1. Y2Br4ICl (space group Cm): HSE06+D3 average of the 6 shortest interatomic distances from the Y site 2.807 angstrom
2. BaSrY2Se6 (space group Cm): r2SCAN average of the 6 shortest interatomic distances from the Y site 2.852 angstrom